Formula, Symmetry, Theory, Result
LiBNH5, Pbca, r²SCAN+rVV10, layer thickness between outermost atomic planes 6.08 Å; center-to-center distance between adjacent layers in the bulk 6.69 Å; min. interlayer contact length 2.20 Å
SrRuP, P4/nmm, r²SCAN+rVV10, layer thickness between outermost atomic planes 5.18 Å; layer strain upon isolation from the bulk 0.3 %; center-to-center distance between adjacent layers in the bulk 8.98 Å; min. interlayer contact length 4.60 Å
C10H10CaO8S2, P-1, r²SCAN+rVV10, layer thickness between outermost atomic planes 5.79 Å; center-to-center distance between adjacent layers in the bulk 5.65 Å; min. interlayer contact length 1.75 Å
Sr2IrSi, R3m, r²SCAN+rVV10, layer thickness between outermost atomic planes 4.07 Å; layer strain upon isolation from the bulk 1.7 %; center-to-center distance between adjacent layers in the bulk 8.35 Å; min. interlayer contact length 4.69 Å
YSI, Pmmn, r²SCAN+rVV10, layer thickness between outermost atomic planes 6.68 Å; center-to-center distance between adjacent layers in the bulk 9.16 Å; min. interlayer contact length 4.22 Å
GaSe, C2/m, r²SCAN+rVV10, layer thickness between outermost atomic planes 3.20 Å; center-to-center distance between adjacent layers in the bulk 5.22 Å; min. interlayer contact length 3.51 Å
PdF2, P21/c, r²SCAN+rVV10, layer thickness between outermost atomic planes 2.14 Å; center-to-center distance between adjacent layers in the bulk 3.80 Å; min. interlayer contact length 2.82 Å
LaYNBr3, C2/m, r²SCAN+rVV10, layer thickness between outermost atomic planes 5.87 Å; center-to-center distance between adjacent layers in the bulk 8.11 Å; min. interlayer contact length 3.64 Å
C26H38CuN4O8, P1, r²SCAN+rVV10, layer thickness between outermost atomic planes 8.52 Å; center-to-center distance between adjacent layers in the bulk 6.39 Å; min. interlayer contact length 2.11 Å
Y4P2Se, R-3m, r²SCAN+rVV10, layer thickness between outermost atomic planes 9.79 Å; layer strain upon isolation from the bulk -0.2 %; center-to-center distance between adjacent layers in the bulk 12.95 Å; min. interlayer contact length 3.82 Å
PdPtTe, C2/m, r²SCAN+rVV10, layer thickness between outermost atomic planes 4.77 Å; center-to-center distance between adjacent layers in the bulk 7.88 Å; min. interlayer contact length 4.02 Å
MnZrTe4, P2/m, r²SCAN+rVV10, layer thickness between outermost atomic planes 3.53 Å; center-to-center distance between adjacent layers in the bulk 6.51 Å; min. interlayer contact length 3.86 Å